Calculated properties

At the PBE0-D3(BJ)/SMD//B3LYP-D4 level, the aqueous reaction Si(CH3)(OSiH3)3 + H3PO4 → CH4 + Si(OSiH3)3(OP(O)(OH)2) (undissociated molecules at 1 mol/L in pure water, no explicit solvent) (remark: checked against only a few measurements) shows a reaction free energy at 25 °C of -82.3 kJ mol⁻¹. At the LC-ωPBE-D3(BJ)/SMD//B3LYP-D4 level, the aqueous reaction HCl + Si(OH)3(SiH3) → SiCl(OH)3 + SiH4 (undissociated molecules at 1 mol/L in pure water, no explicit solvent) (remark: checked against only a few measurements) shows a reaction free energy at 25 °C of -107.9 kJ mol⁻¹. At the r2SCAN-D4/SMD//B3LYP-D4 level, the reaction between H2O and Zr(OH)3(OZr(OH)3) in water yielding two equivalents of Zr(OH)4 (undissociated molecules at 1 mol/L in pure water, no explicit solvent) (remark: checked against only a few measurements) shows a reaction free energy at 25 °C of 6.9 kJ mol⁻¹. At the ωB97M-V/SMD//B3LYP-D4 level, the aqueous reaction with reactants H2O2 and SiH(OSiH3)3 and products Si(OOH)(OSiH3)3 and H2 (undissociated molecules at 1 mol/L in pure water, no explicit solvent) (remark: checked against only a few measurements) shows a reaction free energy at 25 °C of -60.7 kJ mol⁻¹ and a change in electronic energy on reaction of -62.1 kJ mol⁻¹. At the LC-ωPBE-D3(BJ)/SMD//B3LYP-D4 level, the aqueous reaction S(O)2(OH)(OOH) + Si(OH)(SiH3)3 → H2SO4 + Si(OH)(SiH3)2(OSiH3) (undissociated molecules at 1 mol/L in pure water, no explicit solvent) (remark: checked against only a few measurements) shows a reaction free energy at 25 °C of -531.5 kJ mol⁻¹. According to LC-ωPBE-D3(BJ)/SMD//B3LYP-D4, the formation of Zr(OH)3(OOH) and Si(OH)4 from H2O2 and Zr(OH)3(OSi(OH)3) in an aqueous medium (undissociated molecules at 1 mol/L in pure water, no explicit solvent) (remark: checked against only a few measurements) has a reaction free energy at 25 °C of 16.0 kJ mol⁻¹. According to r2SCAN-D4/SMD//B3LYP-D4, the aqueous reaction HF + Si(OH)(NH2)3 → NH3 + SiF(OH)(NH2)2 (undissociated molecules at 1 mol/L in pure water, no explicit solvent) (remark: checked against only a few measurements; the continuum hydrates HF too weakly) has a reaction free energy at 25 °C of -97.8 kJ mol⁻¹. At the PBE0-D3(BJ)/SMD//B3LYP-D4 level, the aqueous reaction with reactants CH3C(O)OOH and GeH(OH)(SiH3)2 and products CH3COOH and GeH(OH)(SiH3)(OSiH3) (undissociated molecules at 1 mol/L in pure water, no explicit solvent) (remark: checked against only a few measurements) shows a reaction free energy at 25 °C of -426.2 kJ mol⁻¹. At the ωB97M-V/C-PCM//B3LYP-D4 level, the aqueous reaction H2SO4 + Sn(OH)3(OSn(OH)3) → Sn(OH)3(OS(O)2(OH)) + Sn(OH)4 (undissociated molecules at 1 mol/L in pure water, no explicit solvent) (remark: checked against only a few measurements) shows a reaction free energy at 25 °C of -10.1 kJ mol⁻¹. According to ωB97M-V/SMD//B3LYP-D4, the aqueous reaction with reactants Si(CH3)(OSiH3)3 and H2O and products Si(OH)(CH3)(OSiH3)2 and SiH3(OH) (undissociated molecules at 1 mol/L in pure water, no explicit solvent) (remark: checked against only a few measurements) has a reaction free energy at 25 °C of 5.2 kJ mol⁻¹ and a change in electronic energy on reaction of 21.3 kJ mol⁻¹. According to LC-ωPBE-D3(BJ)/SMD//B3LYP-D4, the aqueous reaction with reactants HF and Ge(OH)(GeH3)2(SiH3) and products GeH4 and GeF(OH)(GeH3)(SiH3) (undissociated molecules at 1 mol/L in pure water, no explicit solvent) (remark: checked against only a few measurements; the continuum hydrates HF too weakly) has a reaction free energy at 25 °C of -37.6 kJ mol⁻¹. According to DLPNO-CCSD(T)/CBS//B3LYP-D4 plus ωB97M-V/SMD solvation, the aqueous reaction with reactants SiF2(SiH3)2 and S(O)2(OH)(OOH) and products SiF2(SiH3)(OSiH3) and H2SO4 (undissociated molecules at 1 mol/L in pure water, no explicit solvent) (remark: checked against only a few measurements) has a reaction free energy at 25 °C of -580.6 kJ mol⁻¹. According to ωB97M-V/SMD//B3LYP-D4, the aqueous reaction SiF(SiH3)3 + H3PO4 → HF + Si(SiH3)3(OP(O)(OH)2) (undissociated molecules at 1 mol/L in pure water, no explicit solvent) (remark: checked against only a few measurements; the continuum hydrates HF too weakly) has a reaction free energy at 25 °C of 31.5 kJ mol⁻¹ and a change in electronic energy on reaction of 18.8 kJ mol⁻¹. According to r2SCAN-D4/SMD//B3LYP-D4, the aqueous reaction with reactants HCl and Si(OH)3(NHSiH3) and products SiH3(NH2) and SiCl(OH)3 (undissociated molecules at 1 mol/L in pure water, no explicit solvent) (remark: checked against only a few measurements) has a reaction free energy at 25 °C of -31.1 kJ mol⁻¹. According to DLPNO-CCSD(T)/CBS//B3LYP-D4 plus ωB97M-V/SMD solvation, the aqueous reaction with reactants H2O2 and Si2H6 and products H2O and SiH2(OH)(SiH3) (undissociated molecules at 1 mol/L in pure water, no explicit solvent) (remark: checked against only a few measurements) has a reaction free energy at 25 °C of -417.8 kJ mol⁻¹. According to r2SCAN-D4/SMD//B3LYP-D4, the aqueous reaction HF + H10O7Si5 (SMILES O[Si]1(O)O[SiH2]O[SiH2]O[SiH2]O[SiH2]O1) → SiF(OH)2(OSiH2OSiH2OSiH2OSiH2OH) (undissociated molecules at 1 mol/L in pure water, no explicit solvent) (remark: checked against only a few measurements; the continuum hydrates HF too weakly) has a reaction free energy at 25 °C of -14.4 kJ mol⁻¹. According to ωB97M-V/SMD//B3LYP-D4, the aqueous reaction CH3COOH + Si(OH)3(OSiF(OH)2) → SiF(OH)2(OC(O)(CH3)) + Si(OH)4 (undissociated molecules at 1 mol/L in pure water, no explicit solvent) (remark: checked against only a few measurements) has a reaction free energy at 25 °C of 29.6 kJ mol⁻¹ and a change in electronic energy on reaction of 31.7 kJ mol⁻¹. At the ωB97M-V/C-PCM//B3LYP-D4 level, the aqueous reaction with reactants NH2OH and GeH2(GeH3)2 and products GeH(GeH3)2(ONH2) and H2 (undissociated molecules at 1 mol/L in pure water, no explicit solvent) (remark: checked against only a few measurements) shows a reaction free energy at 25 °C of 8.4 kJ mol⁻¹. At the r2SCAN-D4/SMD//B3LYP-D4 level, the aqueous reaction SiF3(OSiH3) + H2SO4 → SiF3(OS(O)2(OH)) + SiH3(OH) (undissociated molecules at 1 mol/L in pure water, no explicit solvent) (remark: checked against only a few measurements) shows a reaction free energy at 25 °C of 49.2 kJ mol⁻¹. According to r2SCAN-D4/SMD//B3LYP-D4, the reaction HF + [BF2(OH)2]⁻ → H2O + [BF3(OH)]⁻ in aqueous solution (undissociated molecules at 1 mol/L in pure water, no explicit solvent) (remark: ωB97M-V favors borates' fluorination far too much, to judge by measurements; the continuum hydrates HF too weakly) has a reaction free energy at 25 °C of -53.7 kJ mol⁻¹. At the r2SCAN-D4/SMD//B3LYP-D4 level, the aqueous reaction with reactants Si(OH)3(CH3) and NH2OH and products CH4 and Si(OH)3(ONH2) (undissociated molecules at 1 mol/L in pure water, no explicit solvent) (remark: checked against only a few measurements) shows a reaction free energy at 25 °C of -89.8 kJ mol⁻¹. At the ωB97M-V/C-PCM//B3LYP-D4 level, the aqueous reaction with reactants H2O and GeH(SiH3)3 and products H2 and Ge(OH)(SiH3)3 (undissociated molecules at 1 mol/L in pure water, no explicit solvent) (remark: checked against only a few measurements) shows a reaction free energy at 25 °C of 13.3 kJ mol⁻¹. At the DLPNO-CCSD(T)/CBS//B3LYP-D4 plus ωB97M-V/SMD solvation level, the aqueous reaction with reactants H2O2 and GeH(OH)2(GeH3) and products H2O and Ge(OH)3(GeH3) (undissociated molecules at 1 mol/L in pure water, no explicit solvent) (remark: checked against only a few measurements) shows a reaction free energy at 25 °C of -395.0 kJ mol⁻¹. According to ωB97M-V/SMD//B3LYP-D4, the aqueous reaction with reactants H2O2 and SiH2(OH)(SbH2) and products H2O and SiH2(OH)(OSbH2) (undissociated molecules at 1 mol/L in pure water, no explicit solvent) (remark: checked against only a few measurements) has a reaction free energy at 25 °C of -424.4 kJ mol⁻¹ and a change in electronic energy on reaction of -439.3 kJ mol⁻¹.